Simulation summary

DFT-HSE06 predicts that Mg3ZnS4 [P-43m] (remark: doubtful: it includes the strain energy of another functional's geometry) has a ZnS–MgS mixing energy (F-43m endmembers as reference) of 7.962 meV per atom.